DFT results

compound  space group  functional  result
TaV4CN4  P3m1  DFT (PBEsol)  C33 889.9 GPa; C44 231.8 GPa; Poisson's ratio (Voigt–Reuss–Hill average) 0.218; longitudinal wave speed c_L in a polycrystal 8.860 km/s; aggregate shear-wave velocity V_S 5.318 km/s; Θ_D (elastic) 842.7 K
LaNiSn2Ge  I4mm, No. 107  DFT (PBEsol)  C33 134.7 GPa; C44 34.90 GPa; intraband plasma frequency ω_p (isotropic average) 3.978 eV; bare in-plane plasma frequency ω_p,ab 4.583 eV; intraband plasma frequency ω_p (E ∥ c) 2.337 eV; direction-averaged resistivity scaling figure of merit (ρ_0λ) 22.46 10⁻¹⁶ Ω m²
W5VN6  P-6m2, No. 187  DFT (PBEsol)  C33 768.0 GPa; C44 140.1 GPa; Poisson's ratio (Voigt–Reuss–Hill average) 0.290; longitudinal wave speed c_L in a polycrystal 6.621 km/s; aggregate shear-wave velocity V_S 3.600 km/s; Θ_D (elastic) 558.9 K
TiAuZn4  P6/mmm, No. 191  DFT (PBEsol)  C33 211.5 GPa; C44 32.98 GPa; intraband plasma frequency ω_p (isotropic average) 4.831 eV; bare in-plane plasma frequency ω_p,ab 4.250 eV; intraband plasma frequency ω_p (E ∥ c) 5.820 eV; direction-averaged resistivity scaling figure of merit (ρ_0λ) 11.34 10⁻¹⁶ Ω m²
Pd2Au2Zn  I4/mmm  HISS  C33 174.2 GPa; C44 69.99 GPa; Poisson's ratio (Voigt–Reuss–Hill average) 0.376; longitudinal wave speed c_L in a polycrystal 3.791 km/s; aggregate shear-wave velocity V_S 1.689 km/s; Θ_D (elastic) 227.0 K
SrNb2Si2C  P4/mmm, No. 123  DFT (PBEsol)  C33 207.4 GPa; C44 74.88 GPa; intraband plasma frequency ω_p (isotropic average) 3.082 eV; bare in-plane plasma frequency ω_p,ab 3.372 eV; intraband plasma frequency ω_p (E ∥ c) 2.402 eV; direction-averaged resistivity scaling figure of merit (ρ_0λ) 21.31 10⁻¹⁶ Ω m²
SrCu2O4  I41/a, No. 88  DFT (PBEsol)  C33 314.6 GPa; C44 47.78 GPa; Poisson's ratio (Voigt–Reuss–Hill average) 0.332; longitudinal wave speed c_L in a polycrystal 5.680 km/s; aggregate shear-wave velocity V_S 2.851 km/s; Θ_D (elastic) 417.4 K
Be5Zr  P6/mmm, No. 191  r2SCAN meta-GGA  C33 278.9 GPa; C44 168.9 GPa; Poisson's ratio (Voigt–Reuss–Hill average) 0.154; longitudinal wave speed c_L in a polycrystal 8.851 km/s; aggregate shear-wave velocity V_S 5.659 km/s; Θ_D (elastic) 848.0 K
lanthanum fluorosulfide  P4/nmm, No. 129  DFT (PBEsol)  C33 143.9 GPa; C44 49.25 GPa; Poisson's ratio (Voigt–Reuss–Hill average) 0.297; longitudinal wave speed c_L in a polycrystal 5.385 km/s; aggregate shear-wave velocity V_S 2.895 km/s; Θ_D (elastic) 364.5 K
V4GaSi  P4/mmm, No. 123  HSE06 hybrid DFT  C33 339.6 GPa; C44 108.6 GPa; Poisson's ratio (Voigt–Reuss–Hill average) 0.291; longitudinal wave speed c_L in a polycrystal 7.114 km/s; aggregate shear-wave velocity V_S 3.865 km/s; Θ_D (elastic) 544.3 K
Cu2Si  R-3m  DFT (PBEsol)  C33 248.9 GPa; C44 34.63 GPa; intraband plasma frequency ω_p (isotropic average) 7.242 eV; bare in-plane plasma frequency ω_p,ab 7.527 eV; intraband plasma frequency ω_p (E ∥ c) 6.635 eV; direction-averaged resistivity scaling figure of merit (ρ_0λ) 9.369 10⁻¹⁶ Ω m²
Ti3S3SeTe2  P31m, No. 157  rVV10  C33 41.67 GPa; C44 10.48 GPa; Poisson's ratio (Voigt–Reuss–Hill average) 0.254